L12 Al3Sc(111) / about 5 Å of melt-quenched TaN / L12 Al3Sc(111) junction, lowest-energy of 3 small samples, listed bottom to top, close-packed rows parallel, both leads aligned | DFT (r2SCAN) (remark: a learned potential made the glass; the film has reacted with the leads) | mean net Bader charge on interlayer Ta: 1.19 e | mean net Bader charge on interlayer N: -1.95 e